(100) surface of Si₀.₅Ge₀.₅ in the 2×1 reconstruction with one H at each end of every dimer, etch step (*Ge)(*Si)Ge(OH)2 + H2O(g) → (*Si)Ge(OH)3 + *GeH (H2O breaking the Ge-Ge back bond; once the site has reacted with 1 H2O), Ge site (starting bonds O 1.79, O 1.80, Si 2.40, Ge 2.44 Å) whose 2.44 Å bond is broken, cell area 1.22 nm² by rev-vdW-DF2//r2SCAN+rVV10 (remark: not checked against measurements; one random arrangement of the alloy) → E_ads = E(surface + reactant) − E(surface) − E(reactant) -0.48 eV, ΔE (separated reactants → product) 0.35 eV
fluorinated (10-10) facet of wurtzite-phase ZnO carrying 11.9 F per square nanometre, ligand transfer F* + SiHCl3 → Cl* + SiHFCl2, which hands Cl to a top Zn atom (originally bonded to 4 F and 1 O), 1.34 nm^2 surface supercell by HSE06-D3(BJ)//r2SCAN+rVV10 (remark: not checked against measurements; the surface is metastable, as it has a lower form) → E_ads of the reactant prior to reaction (more negative = stronger binding) -0.55 eV
fluorinated α-Al₂O₃ (0001) surface with an F coverage of 15.3 nm⁻², ligand transfer F* + SiBr4 → Br* + SiFBr3, which hands Br to a top Al atom (originally bonded to 3 O and 3 F), 1.37 nm^2 surface supercell by ωB97M-V//r2SCAN+rVV10 (remark: not checked against measurements) → E_ads of the reactant prior to reaction (more negative = stronger binding) -0.39 eV, ΔE_rxn (separated reactants → separated products, lowest-energy surface configuration found) 0.80 eV
clean InN(0001)-2×2 with In adatoms, reaction N2H4(g) → NH2* + NH2* (dissociative adsorption; NH2 goes to the In rest atom and NH2 to the In adatom) at an adatom and the nearest rest atom (bare In and bare In), 1.30 nm² cell by r2SCAN+rVV10 (remark: not checked against measurements) → adsorption energy before reaction, E(adsorbed) − E(separated) -1.92 eV, reaction energy ΔE, separated reactants → product -3.74 eV
Si(111):H (1 H per top Si), etch step Br2(g) → Br (on a further Si) + Br (on a further Si), with the surface's Si-Si parted, and Si-H formed (the first reaction of Br2 near the Ge-Si back bond of (*Si)GeBr3), supercell cross-section 1.15 nm² by r2SCAN+rVV10 (remark: not checked against measurements) → E_ads = E(surface + reactant) − E(surface) − E(reactant) -0.38 eV, ΔE (separated reactants → product) -0.05 eV
a-SiO₂ (4.1 F/nm²), etch step (*O)2SiF2 + ClF3(g) → (*O)SiF3 + *OClF2 (ClF3 breaking the Si-O back bond; once the site has reacted with 1 HF), at the silicon atom that originally has 1.56 and 1.57 Å Si-F bonds and 1.60 and 1.60 Å Si-O bonds, losing the 1.60 Å bond, 1.45 nm² per cell by HSE06-D3(BJ)//r2SCAN+rVV10 (remark: not checked against measurements; one patch of a glass that a learned potential made; one site of one small amorphous model; the surface is metastable, as it has a lower form) → E_ads = E(surface + reactant) − E(surface) − E(reactant) -0.27 eV, ΔE (separated reactants → product) -0.26 eV, reaction energy at the most favourable site found (product relative to separated reactants) -0.86 eV
unpassivated clean InSb(110) surface, reaction CBr4(g) → CBr3* + Br* (dissociative adsorption; CBr3 goes to the Sb atom and Br to the In atom) at two bonded surface atoms (bare In and bare Sb), periodic surface cell, 1.80 nm² by r2SCAN+rVV10 (remark: not checked against measurements) → adsorption energy before reaction, E(adsorbed) − E(separated) -0.68 eV, reaction energy ΔE, separated reactants → product -2.25 eV
H-covered Ge(001)-2×1, reaction Si2H6(g) + H* → Si2H5* + H2(g) (exchange with a surface group; the molecule's Si atom gives one of its own H atoms to the leaving group, and takes the surface's) at a surface Sn atom next to Ge, 2.56 nm² cell by r2SCAN+rVV10 (remark: not checked against measurements) → adsorption energy before reaction, E(adsorbed) − E(separated) -0.35 eV, energy of reaction between isolated reactants and isolated products -0.54 eV, product-complex energy relative to the separated reactants (products adsorbed, not yet desorbed) -0.59 eV, ΔE_des of the gaseous product 0.05 eV
TiN(111) surface with every next-layer N site taken by O and H bound to one O in three, reaction O-H* + SiH3(NiPr2) → O-SiH3* + HNiPr2 (first ligand exchange), periodic surface cell, 0.93 nm² by rev-vdW-DF2//r2SCAN+rVV10 (remark: not checked against measurements) → adsorption energy before reaction, E(adsorbed) − E(separated) -0.87 eV, energy of reaction between isolated reactants and isolated products -0.63 eV, reaction energy at the most stable site found, from separated reactants to separated products -0.74 eV, product-complex energy relative to the separated reactants (products adsorbed, not yet desorbed) -1.14 eV, ΔE_des of the gaseous product 0.51 eV
β-Si₃N₄(0001) at surface densities of 6.0 F nm⁻² and 6.0 NH nm⁻², etch step (*N)SiF3 + CH3F(g) → *N(CH3) + SiF4(g) (CH3F breaking the last Si-N back bond; once the site has reacted with 2 HF), supercell cross-section 1.50 nm² by RPBE//r2SCAN+rVV10 (remark: not checked against measurements) → E_ads = E(surface + reactant) − E(surface) − E(reactant) 0.06 eV, E(separated products) − E(separated reactants) -1.02 eV, adsorbed product complex energy with respect to the isolated reactants -0.84 eV, E_des of the gaseous product -0.18 eV
fivefold-coordinated site on ScF₃(100), ligand transfer F* + Zn(CH3)2 → CH3* + ZnF(CH3), which hands CH3 to a top Sc atom (originally bonded to 5 F), 1.62 nm^2 surface supercell by HSE06-D3(BJ)//r2SCAN+rVV10 (remark: not checked against measurements) → E_ads of the reactant prior to reaction (more negative = stronger binding) -1.09 eV, ΔE_rxn (separated reactants → separated products, lowest-energy surface configuration found) 1.85 eV
Ge(100)-(2×1) slab fully Cl-capped at the dimers, one Cl per dimer atom, etch step Br(g) → Br (on the site's own Ge), with none of the surface's bonds parted (the first reaction of Br• near the Ge-Ge dimer bond of (*Ge)2(*GeCl)GeCl), 1.28 nm^2 surface supercell by rev-vdW-DF2//r2SCAN+rVV10 (remark: not checked against measurements; without the halogen atom's spin-orbit coupling) → E_ads of the reactant prior to reaction (more negative = stronger binding) -0.31 eV
fluorinated bixbyite In2O3(111), with 3.4 F per nm², ligand transfer F* + Hacac → acac* + HF, which hands acac to a top In atom (originally bonded to 3 O and 3 F), 1.78 nm² cell by r2SCAN+rVV10 (remark: not checked against measurements; the reagent may bind far more strongly at the surface's O) → E_ads of the reactant prior to reaction (more negative = stronger binding) -0.97 eV
pristine GaN(10-10), etch step CCl4(g) → CCl3 (on 2 Ga) + Cl (on 1 Ga), where the CCl3 is held only through its Cl, with no bond from its C to the surface (CCl4 breaking its C-Cl bond), supercell cross-section 0.99 nm² by HSE06-D3(BJ)//r2SCAN+rVV10 (remark: not checked against measurements) → E_ads = E(surface + reactant) − E(surface) − E(reactant) -0.86 eV
uncovered Ta(110) surface, reaction WCl5 → WCl4* + Cl* (dissociative adsorption), periodic surface cell, 1.23 nm² by r2SCAN+rVV10 (remark: not checked against measurements) → adsorption energy before reaction, E(adsorbed) − E(separated) -7.94 eV, reaction energy relative to the separated reactants, product at the best site found -8.78 eV
ZrF₄(100) in the β phase, ligand transfer F* + Al(CH3)2(OCH3) → OCH3* + AlF(CH3)2, which hands OCH3 to a top Zr atom (originally bonded to 6 F), 1.54 nm^2 surface supercell by ωB97M-V//r2SCAN+rVV10 (remark: not checked against measurements) → E_ads of the reactant prior to reaction (more negative = stronger binding) -2.43 eV, E_rxn, isolated reactants to isolated products -0.65 eV, final-state energy before desorption, relative to the separated reactants -2.49 eV, energy change on desorption of the gaseous product 1.84 eV